H2S adsorbed on hydroxylated monoclinic HfO2(001), with 7.6 bridging OH per nm², coverage 0.95 per nm², intact; RPA@PBEsol//r2SCAN+rVV10 (remark: not checked against measurements); adsorbate binding energy Eb (more negative = stronger binding): -0.50 eV
Ta(N(CH3)2)5 adsorbed on the Al-terminated Al3Ta(110) surface; r2SCAN+rVV10//rev-vdW-DF2 (remark: the same calculation in rev-vdW-DF2 missed its lab check); adsorption energy ΔE_ads (exothermic negative): -0.88 eV; E_form using solid Ta and CH4, NH3 and H2 gases as references: 8.76 eV
SiCl4(ads) on clean Pt(111), molecular adsorbate, areal density 0.94 nm⁻²; r2SCAN+rVV10 (remark: this method missed its lab check; partly dissociated, with a bond stretched by over 18%; at best metastable, as a reacted form is lower in r2SCAN+rVV10); adsorbate binding energy Eb (more negative = stronger binding): -1.09 eV
Al(CH3)F2 adsorbed on Mo(111); rev-vdW-DF2 (remark: this method missed its lab check); adsorption energy ΔE_ads (exothermic negative): -3.02 eV; E_form using solid Al and CH4, HF and H2 gases as references: -5.07 eV
IrF3 adsorbed on Ir(211); RPBE//rev-vdW-DF2 (remark: the same calculation in rev-vdW-DF2 missed its lab check; some starts fell apart, so it may be short-lived); adsorption energy ΔE_ads (exothermic negative): -3.16 eV; formation energy referenced to solid Ir and gas-phase HF and H2: 1.76 eV
NH3/Si(111):F, with each top-layer Si bonded to a single F, molecular adsorbate, areal density 0.87 nm⁻²; RPA+rSE@PBEsol//r2SCAN+rVV10 (remark: not checked against measurements; an idealized termination); adsorbate binding energy Eb (more negative = stronger binding): -0.41 eV
SiH2(NHtBu)2 adsorbed on 4H-SiC(0001), with one OH on each top Si atom, molecular adsorbate, areal density 0.56 nm⁻²; RPBE-D3//r2SCAN+rVV10 (remark: not checked against measurements; an idealized termination); adsorbate binding energy Eb (more negative = stronger binding): -0.65 eV
NHNH/Ru(0001); r2SCAN+rVV10//rev-vdW-DF2 (remark: the same calculation in rev-vdW-DF2 missed its lab check); adsorption energy ΔE_ads (exothermic negative): -2.87 eV; formation energy w.r.t. NH3(g) + H2(g): 0.71 eV
Pt(MeCp)Me3 adsorbed on bare θ-TaN(0001), ending in Ta, molecular adsorbate, areal density 1.12 nm⁻²; r2SCAN+rVV10 (remark: this method missed its lab check; partly dissociated, with a bond stretched by over 18%; the surface is metastable, as it has a lower form; at best metastable, as a reacted form is lower in r2SCAN+rVV10); adsorbate binding energy Eb (more negative = stronger binding): -3.32 eV
C2H4 on the Ru/Si-terminated CsCl-type RuSi(110) surface; r2SCAN+rVV10//rev-vdW-DF2 (remark: the same calculation in rev-vdW-DF2 missed its lab check); adsorption energy ΔE_ads (exothermic negative): -1.08 eV; formation energy w.r.t. CH4(g) + H2(g): 1.53 eV
MoCl5 on θ = 0.5 ML O (threefold hollows, 2×1) on W(110), molecular adsorbate, areal density 0.88 nm⁻²; rev-vdW-DF2 (remark: not checked against measurements; at best metastable, as a reacted form is lower in r2SCAN+rVV10); adsorbate binding energy Eb (more negative = stronger binding): -1.89 eV
HCl/hydroxylated anatase TiO2(001), terminal OH density 4.7 nm⁻², molecular adsorbate, areal density 0.78 nm⁻²; RPBE-D3//r2SCAN+rVV10 (remark: not checked against measurements; the real surface's reconstruction is left out); adsorbate binding energy Eb (more negative = stronger binding): -0.47 eV
SiH2(NEt2)2 adsorbed on hydroxylated α-Al2O3(0001), with 15.3 bridging OH per nm², molecular adsorbate, areal density 0.73 nm⁻²; HSE06-D3//r2SCAN+rVV10 (remark: not checked against measurements); adsorbate binding energy Eb (more negative = stronger binding): -0.95 eV
W(CO)6 adsorbed on β-Si3N4(0001) with 6.0 OH and 6.0 NH per nm², coverage 0.67 per nm², intact; RPBE-D3//r2SCAN+rVV10 (remark: not checked against measurements; the surface is metastable, as it has a lower form); adsorbate binding energy Eb (more negative = stronger binding): -0.56 eV
HCl on fluorinated r-SnO2(110) with terminal and bridging F densities of 4.7 and 4.7 nm⁻², molecular adsorbate, areal density 0.78 nm⁻²; ωB97M-V//r2SCAN+rVV10 (remark: not checked against measurements; depends on the slab's thickness); adsorbate binding energy Eb (more negative = stronger binding): -0.31 eV
MeOH adsorbed on Si0.5Ge0.5(100), with OH on each dimer's Si and H on its Ge, on alternate sides of the row, coverage 0.82 per nm², intact; RPBE-D3//r2SCAN+rVV10 (remark: not checked against measurements; one random arrangement of the alloy); adsorbate binding energy Eb (more negative = stronger binding): -0.61 eV